Calculated properties

With r²SCAN+U and HSE06, we obtain for MoCrGaO<sub>6</sub> (#102) (remark: signs depend on the cell's orientation) a piezoelectric stress constant (e<sub>15</sub>) of -0.52 C/m², a piezoelectric stress constant (e<sub>31</sub>) of -0.31 C/m² and a piezoelectric stress constant (e<sub>33</sub>) of -0.03 C/m². Calculations on half-Heusler RhScTe with r2SCAN (remark: signs depend on the cell's orientation) yield a piezoelectric stress constant (e<sub>14</sub>) of -0.25 C/m². With r2SCAN, we obtain for YCuZnAs2 (P3m1) (remark: signs depend on the cell's orientation) a piezoelectric stress constant (e<sub>15</sub>) of 0.42 C/m², a piezoelectric stress constant (e<sub>22</sub>) of -0.17 C/m², a piezoelectric stress constant (e<sub>31</sub>) of -0.04 C/m² and a piezoelectric stress constant (e<sub>33</sub>) of -0.06 C/m². With r2SCAN, we obtain for Ga<sub>2</sub>Ba<sub>3</sub>Ge<sub>4</sub>O<sub>14</sub> (#150) (remark: signs depend on the cell's orientation) a piezoelectric stress constant (e<sub>11</sub>) of -0.38 C/m² and a piezoelectric stress constant (e<sub>14</sub>) of -0.03 C/m². With r²SCAN+U and HSE06, we obtain for VZr<sub>15</sub>O<sub>32</sub> (#1) (remark: signs depend on the cell's orientation) a piezoelectric stress constant (e<sub>31</sub>) of 0.18 C/m², a piezoelectric stress constant (e<sub>32</sub>) of 0.06 C/m², a piezoelectric stress constant (e<sub>33</sub>) of 0.11 C/m², a piezoelectric stress constant (e<sub>34</sub>) of -0.07 C/m², a piezoelectric stress constant (e<sub>35</sub>) of -0.12 C/m² and a piezoelectric stress constant (e<sub>36</sub>) of -0.04 C/m². Calculations on MnMg<sub>3</sub>Te<sub>4</sub> (#115) with r²SCAN+rVV10 and PBEsol+U (remark: signs depend on the cell's orientation) yield a piezoelectric stress constant (e<sub>15</sub>) of -0.13 C/m² and a piezoelectric stress constant (e<sub>31</sub>) of -0.12 C/m². Calculations on In<sub>2</sub>ZnTe<sub>2</sub>Se<sub>2</sub> (#1) with r²SCAN+rVV10 and r²SCAN (remark: signs depend on the cell's orientation) yield a piezoelectric stress constant (e<sub>21</sub>) of -0.01 C/m², a piezoelectric stress constant (e<sub>22</sub>) of 0.00 C/m², a piezoelectric stress constant (e<sub>23</sub>) of -0.01 C/m², a piezoelectric stress constant (e<sub>24</sub>) of 0.05 C/m², a piezoelectric stress constant (e<sub>25</sub>) of 0.15 C/m² and a piezoelectric stress constant (e<sub>26</sub>) of -0.02 C/m². With r2SCAN, we obtain for BaMg3(CO3)4 (R32) (remark: signs depend on the cell's orientation) a piezoelectric stress constant (e<sub>11</sub>) of 0.37 C/m² and a piezoelectric stress constant (e<sub>14</sub>) of -0.18 C/m². With r2SCAN, we obtain for Pt<sub>4</sub>Ti<sub>2</sub>ZrSb<sub>4</sub> (#121) (remark: signs depend on the cell's orientation) a piezoelectric stress constant (e<sub>14</sub>) of -0.21 C/m² and a piezoelectric stress constant (e<sub>36</sub>) of -0.17 C/m². Calculations on InAgSeS (#9) with r²SCAN+rVV10 and r²SCAN (remark: signs depend on the cell's orientation) yield a piezoelectric stress constant (e<sub>31</sub>) of -0.09 C/m², a piezoelectric stress constant (e<sub>32</sub>) of 0.32 C/m², a piezoelectric stress constant (e<sub>33</sub>) of 0.13 C/m² and a piezoelectric stress constant (e<sub>35</sub>) of 0.07 C/m². With r²SCAN+rVV10 and r²SCAN, we obtain for In<sub>2</sub>ZnTe<sub>4</sub> (#111) (remark: signs depend on the cell's orientation) a piezoelectric stress constant (e<sub>14</sub>) of 0.15 C/m² and a piezoelectric stress constant (e<sub>36</sub>) of 0.17 C/m². With r²SCAN and HSE06, we obtain for GdLa<sub>15</sub>O<sub>24</sub> (#5) (remark: signs depend on the cell's orientation) a piezoelectric stress constant (e<sub>14</sub>) of -0.01 C/m², a piezoelectric stress constant (e<sub>16</sub>) of -0.02 C/m², a piezoelectric stress constant (e<sub>21</sub>) of -0.05 C/m², a piezoelectric stress constant (e<sub>22</sub>) of -0.06 C/m², a piezoelectric stress constant (e<sub>23</sub>) of -0.06 C/m² and a piezoelectric stress constant (e<sub>25</sub>) of 0.00 C/m². Calculations on YLa<sub>2</sub>B<sub>10</sub>O<sub>19</sub> (#5) with PBEsol (remark: signs depend on the cell's orientation) yield a piezoelectric stress constant (e<sub>14</sub>) of -0.10 C/m², a piezoelectric stress constant (e<sub>16</sub>) of 0.06 C/m², a piezoelectric stress constant (e<sub>21</sub>) of 0.06 C/m², a piezoelectric stress constant (e<sub>22</sub>) of 0.37 C/m², a piezoelectric stress constant (e<sub>23</sub>) of 0.04 C/m² and a piezoelectric stress constant (e<sub>25</sub>) of 0.00 C/m². With r2SCAN, we obtain for BeSiAsP (#24) (remark: signs depend on the cell's orientation) a piezoelectric stress constant (e<sub>14</sub>) of -0.18 C/m², a piezoelectric stress constant (e<sub>25</sub>) of -0.18 C/m² and a piezoelectric stress constant (e<sub>36</sub>) of -0.16 C/m². With r²SCAN and HSE06, we obtain for ordered Sr<sub>1.5</sub>Ca<sub>0.5</sub>CuO<sub>3</sub> (#8) (remark: signs depend on the cell's orientation) a piezoelectric stress constant (e<sub>31</sub>) of -0.04 C/m², a piezoelectric stress constant (e<sub>32</sub>) of -0.04 C/m², a piezoelectric stress constant (e<sub>33</sub>) of -0.01 C/m² and a piezoelectric stress constant (e<sub>35</sub>) of -0.02 C/m². Calculations on SnMnGeO<sub>6</sub> (#102) with r²SCAN+U and HSE06 (remark: signs depend on the cell's orientation) yield a piezoelectric stress constant (e<sub>15</sub>) of 0.11 C/m², a piezoelectric stress constant (e<sub>31</sub>) of 0.05 C/m² and a piezoelectric stress constant (e<sub>33</sub>) of 0.04 C/m². With r2SCAN, we obtain for GaInZnSeS<sub>3</sub> (#1) (remark: signs depend on the cell's orientation) a piezoelectric stress constant (e<sub>11</sub>) of 0.02 C/m², a piezoelectric stress constant (e<sub>12</sub>) of 0.02 C/m², a piezoelectric stress constant (e<sub>13</sub>) of 0.02 C/m², a piezoelectric stress constant (e<sub>14</sub>) of -0.16 C/m², a piezoelectric stress constant (e<sub>15</sub>) of 0.06 C/m² and a piezoelectric stress constant (e<sub>16</sub>) of 0.00 C/m². With r2SCAN, we obtain for CuBi<sub>5</sub>S<sub>8</sub> (#5) (remark: signs depend on the cell's orientation) a piezoelectric stress constant (e<sub>14</sub>) of -0.03 C/m², a piezoelectric stress constant (e<sub>16</sub>) of 0.34 C/m², a piezoelectric stress constant (e<sub>21</sub>) of 0.58 C/m², a piezoelectric stress constant (e<sub>22</sub>) of 3.69 C/m², a piezoelectric stress constant (e<sub>23</sub>) of 1.54 C/m² and a piezoelectric stress constant (e<sub>25</sub>) of -0.03 C/m². With r2SCAN, we obtain for ZnBeO2 (I-42d) (remark: signs depend on the cell's orientation) a piezoelectric stress constant (e<sub>14</sub>) of 0.50 C/m² and a piezoelectric stress constant (e<sub>36</sub>) of 0.69 C/m². With r²SCAN+U and HSE06, we obtain for TiFeLaCaO<sub>6</sub> (#7) (remark: signs depend on the cell's orientation) a piezoelectric stress constant (e<sub>31</sub>) of -0.01 C/m², a piezoelectric stress constant (e<sub>32</sub>) of 0.02 C/m², a piezoelectric stress constant (e<sub>33</sub>) of 0.25 C/m² and a piezoelectric stress constant (e<sub>35</sub>) of -0.05 C/m². With r2SCAN, we obtain for Al<sub>2</sub>MgSi<sub>6</sub>O<sub>16</sub> (#1) (remark: signs depend on the cell's orientation) a piezoelectric stress constant (e<sub>11</sub>) of 0.12 C/m², a piezoelectric stress constant (e<sub>12</sub>) of 0.06 C/m², a piezoelectric stress constant (e<sub>13</sub>) of -0.03 C/m², a piezoelectric stress constant (e<sub>14</sub>) of -0.06 C/m², a piezoelectric stress constant (e<sub>15</sub>) of -0.03 C/m² and a piezoelectric stress constant (e<sub>16</sub>) of 0.00 C/m². With r²SCAN+rVV10 and r²SCAN, we obtain for ordered Mg<sub>0.75</sub>Cd<sub>0.25</sub>Te (#115) (remark: signs depend on the cell's orientation) a piezoelectric stress constant (e<sub>15</sub>) of -0.13 C/m² and a piezoelectric stress constant (e<sub>31</sub>) of -0.14 C/m². Calculations on AlInCa<sub>2</sub>S<sub>5</sub> (#36) with r2SCAN (remark: signs depend on the cell's orientation) yield a piezoelectric stress constant (e<sub>15</sub>) of 0.20 C/m², a piezoelectric stress constant (e<sub>24</sub>) of 0.36 C/m², a piezoelectric stress constant (e<sub>31</sub>) of 0.26 C/m², a piezoelectric stress constant (e<sub>32</sub>) of 0.69 C/m² and a piezoelectric stress constant (e<sub>33</sub>) of 0.66 C/m². With r2SCAN, we obtain for ScBiS<sub>3</sub> (#161) (remark: signs depend on the cell's orientation) a piezoelectric stress constant (e<sub>15</sub>) of 0.85 C/m², a piezoelectric stress constant (e<sub>22</sub>) of 0.76 C/m², a piezoelectric stress constant (e<sub>31</sub>) of 1.58 C/m² and a piezoelectric stress constant (e<sub>33</sub>) of 1.32 C/m². Calculations on ordered In<sub>0.875</sub>Al<sub>0.125</sub>As (#216) with r²SCAN+rVV10 and r²SCAN (remark: signs depend on the cell's orientation) yield a piezoelectric stress constant (e<sub>14</sub>) of 0.07 C/m². With r2SCAN, we obtain for BiSiF<sub>7</sub> (#4) (remark: signs depend on the cell's orientation) a piezoelectric stress constant (e<sub>14</sub>) of 0.00 C/m², a piezoelectric stress constant (e<sub>16</sub>) of -0.35 C/m², a piezoelectric stress constant (e<sub>21</sub>) of -0.34 C/m², a piezoelectric stress constant (e<sub>22</sub>) of -0.61 C/m², a piezoelectric stress constant (e<sub>23</sub>) of -0.20 C/m² and a piezoelectric stress constant (e<sub>25</sub>) of -0.21 C/m². Calculations on Eu2MgSi2O7 (P-421m) with PBEsol+U (remark: signs depend on the cell's orientation) yield a piezoelectric stress constant (e<sub>14</sub>) of 0.06 C/m² and a piezoelectric stress constant (e<sub>36</sub>) of -0.15 C/m². Calculations on Lu3Y5O12 (P1) with r2SCAN (remark: signs depend on the cell's orientation) yield a piezoelectric stress constant (e<sub>31</sub>) of -0.01 C/m², a piezoelectric stress constant (e<sub>32</sub>) of -0.01 C/m², a piezoelectric stress constant (e<sub>33</sub>) of -0.02 C/m², a piezoelectric stress constant (e<sub>34</sub>) of 0.01 C/m², a piezoelectric stress constant (e<sub>35</sub>) of 0.01 C/m² and a piezoelectric stress constant (e<sub>36</sub>) of -0.01 C/m². Calculations on SrAl2O4 (P21) with r2SCAN (remark: signs depend on the cell's orientation) yield a piezoelectric stress constant (e<sub>14</sub>) of 0.15 C/m², a piezoelectric stress constant (e<sub>16</sub>) of 0.05 C/m², a piezoelectric stress constant (e<sub>21</sub>) of 0.01 C/m², a piezoelectric stress constant (e<sub>22</sub>) of 0.94 C/m², a piezoelectric stress constant (e<sub>23</sub>) of 0.14 C/m² and a piezoelectric stress constant (e<sub>25</sub>) of 0.12 C/m². With r2SCAN, we obtain for Ca<sub>4</sub>SmO<sub>10</sub>B<sub>3</sub> (#8) (remark: signs depend on the cell's orientation) a piezoelectric stress constant (e<sub>31</sub>) of 0.42 C/m², a piezoelectric stress constant (e<sub>32</sub>) of 0.51 C/m², a piezoelectric stress constant (e<sub>33</sub>) of -0.15 C/m² and a piezoelectric stress constant (e<sub>35</sub>) of -0.04 C/m². Calculations on rhombohedral CsGeBr3 (R3m) with r²SCAN+rVV10 and r²SCAN (remark: signs depend on the cell's orientation) yield a piezoelectric stress constant (e<sub>15</sub>) of -0.35 C/m², a piezoelectric stress constant (e<sub>22</sub>) of 0.14 C/m², a piezoelectric stress constant (e<sub>31</sub>) of -0.39 C/m² and a piezoelectric stress constant (e<sub>33</sub>) of -0.65 C/m². With r2SCAN, we obtain for MgCu<sub>2</sub>SiSe<sub>3</sub>S (#8) (remark: signs depend on the cell's orientation) a piezoelectric stress constant (e<sub>11</sub>) of -0.02 C/m², a piezoelectric stress constant (e<sub>12</sub>) of 0.01 C/m², a piezoelectric stress constant (e<sub>13</sub>) of 0.01 C/m², a piezoelectric stress constant (e<sub>15</sub>) of -0.08 C/m², a piezoelectric stress constant (e<sub>24</sub>) of 0.15 C/m² and a piezoelectric stress constant (e<sub>26</sub>) of 0.02 C/m².